DFT results

At the PBE0-D3(BJ)//ωB97X-D3(BJ) level, the gas-phase conversion of TaI₅ to Ta(CH₃CH₂O)I₄ via protonolysis by CH₃CH₂OH with release of HI (remark: the same calculation in ωB97M-V missed its lab check on transition metals' reaction enthalpies) shows a reaction enthalpy at 298 K of -49.6 kJ/mol.

According to r²SCAN-D4//ωB97X-D3(BJ), the gas-phase conversion of Mo(CH₂CHCH₂)₄ to Mo(CH₂CHCH₂)₃(NH₂NH) via protonolysis by N₂H₄ with release of CH₃CHCH₂ (remark: the same calculation in ωB97M-V missed its lab check on transition metals' reaction enthalpies) has a reaction enthalpy at 298 K of -59.8 kJ/mol.

According to PW6B95-D3(BJ)//ωB97X-D3(BJ), the gas-phase protolysis MoH2(EtCp)2 + CH3OH → MoH2(CH3O)(EtCp) + EtCpH (EtCpH: 1-ethylcyclopentadiene) (remark: the same calculation in ωB97M-V missed its lab check on transition metals' reaction enthalpies) has a reaction enthalpy at 298 K of 150.2 kJ/mol.

At the PBE0-D3(BJ)//ωB97X-D3(BJ) level, the vapor-phase ligand metathesis of HfF₄ with SiH(CH₃)₃ giving HfHF₃ and SiF(CH₃)₃ (remark: not checked against measurements) shows a reaction enthalpy at 298 K of 62.8 kJ/mol.

According to PW6B95-D3(BJ)//ωB97X-D3(BJ), the gas-phase protolysis BCl2OH + H2O → BCl(OH)2 + HCl has a reaction enthalpy at 298 K of -50.8 kJ/mol.

According to ωB97M-V//ωB97X-D3(BJ), the vapor-phase ligand metathesis of VOCl₃ with Al(C₂H₅)₃ giving VO(C₂H₅)Cl₂ and Al(C₂H₅)₂Cl (remark: not checked against measurements) has a reaction enthalpy at 298 K of -80.6 kJ/mol, a Gibbs energy of reaction at 100 °C and 1 bar of -86.7 kJ/mol, a Gibbs energy of reaction at 200 °C and 1 bar of -88.5 kJ/mol, a Gibbs energy of reaction at 300 °C and 1 bar of -90.4 kJ/mol and a Gibbs energy of reaction at 400 °C and 1 bar of -92.3 kJ/mol.

According to ωB97M-V//ωB97X-D3(BJ), the vapor-phase ligand metathesis of RuF₅ with AlI₃ giving RuF₄I and AlFI₂ (remark: not checked against measurements) has a reaction enthalpy at 298 K of -148.7 kJ/mol, a Gibbs energy of reaction at 100 °C and 1 bar of -153.3 kJ/mol, a Gibbs energy of reaction at 200 °C and 1 bar of -154.8 kJ/mol, a Gibbs energy of reaction at 300 °C and 1 bar of -156.4 kJ/mol and a Gibbs energy of reaction at 400 °C and 1 bar of -158.1 kJ/mol.

According to r²SCAN-D4//ωB97X-D3(BJ), the vapor-phase ligand metathesis of TiI₄ with Ga(CH₃)₃ giving Ti(CH₃)I₃ and Ga(CH₃)₂I (remark: not checked against measurements) has a reaction enthalpy at 298 K of 1.1 kJ/mol.

According to PW6B95-D3(BJ)//ωB97X-D3(BJ), the gas-phase oxidative addition Rh(EtCp)(CO) + HBr → RhH(EtCp)Br(CO) (remark: the same calculation in ωB97M-V missed its lab check on transition metals' reaction enthalpies) has a reaction enthalpy at 298 K of -186.7 kJ/mol.

At the PW6B95-D3(BJ)//ωB97X-D3(BJ) level, the gas-phase addition MoO2Br2 + SiH3N(CH3)2 → MoO(N(CH3)2)(SiH3O)Br2 (remark: not checked against measurements) shows a reaction enthalpy at 298 K of -87.1 kJ/mol.

According to PBE0-D3(BJ)//ωB97X-D3(BJ), the gas-phase insertion Ta(CH3)3Cl2 + GeH2 → Ta(GeH2Cl)(CH3)3Cl (remark: the same calculation in ωB97M-V missed its lab check on transition metals' reaction enthalpies; the bond is only partly broken in the product) has a reaction enthalpy at 298 K of -112.5 kJ/mol.

According to r²SCAN-D4//ωB97X-D3(BJ), the gas-phase protonolysis of the Cp ligand of Ir(cod)Cp by CH₃OH, forming Ir(CH₃O)(cod) and CpH (cod: 1,5-cyclooctadiene) (remark: the same calculation in ωB97M-V missed its lab check on transition metals' reaction enthalpies) has a reaction enthalpy at 298 K of 165.6 kJ/mol.

At the PW6B95-D3(BJ)//ωB97X-D3(BJ) level, the gas-phase reaction Nb((CH₃)₃CN)(N(CH₃)₂)3 + Si₂H₆ → Nb(SiH₃NC(CH₃)₃)(N(CH₃)₂)3(SiH₃) (remark: not checked against measurements) shows a reaction enthalpy at 298 K of -15.7 kJ/mol.

At the ωB97M-V//ωB97X-D3(BJ) level, the gas-phase abstraction reaction of O atoms with Al(C₂H₅)₃ to give Al(C₂H₄)(C₂H₅)₂ and OH shows a reaction enthalpy at 298 K of -70.0 kJ/mol, a Gibbs energy of reaction at 100 °C and 1 bar of -77.2 kJ/mol, a Gibbs energy of reaction at 200 °C and 1 bar of -80.1 kJ/mol, a Gibbs energy of reaction at 300 °C and 1 bar of -83.1 kJ/mol and a Gibbs energy of reaction at 400 °C and 1 bar of -86.4 kJ/mol.

According to PBE0-D3(BJ)//ωB97X-D3(BJ), the gas-phase conversion of BBr₃ to BBr₂OC(CH₃)(O) via protonolysis by CH₃C(O)OH with release of HBr has a reaction enthalpy at 298 K of -21.1 kJ/mol.

According to ωB97M-V//ωB97X-D3(BJ), the gas-phase conversion of MoF₅ to Mo(CH₃O)F₄ via protonolysis by CH₃OH with release of HF (remark: this method missed its lab check on transition metals' reaction enthalpies) has a reaction enthalpy at 298 K of -27.3 kJ/mol, a Gibbs energy of reaction at 100 °C and 1 bar of -19.2 kJ/mol, a Gibbs energy of reaction at 200 °C and 1 bar of -17.0 kJ/mol, a Gibbs energy of reaction at 300 °C and 1 bar of -15.0 kJ/mol and a Gibbs energy of reaction at 400 °C and 1 bar of -13.1 kJ/mol.